Computed values

According to r2SCAN+rVV10 on r2SCAN geometries, decohesion at a (111) layer of interstitial hydrogen atoms in Rh in No. 225 (15.99 H atoms/nm² (1 per primitive in-plane cell), charge-neutral supercell, cleaved between atomic layers 2.19 Å apart) has a change in relaxed work of separation per H atom (bulk-to-surface segregation energy, negative if embrittling) of -0.79 eV and a relative change in relaxed W_sep vs. the pure crystal of -38.0 %.